DFT results

r2SCAN+rVV10 predicts that Cs1 Li2 O4 Ti1 Tl1 (Pbam) has a bulk modulus of 53 GPa.
r²SCAN gives B2 C2 Sr1 (I4/mcm) a bulk modulus of 135 GPa.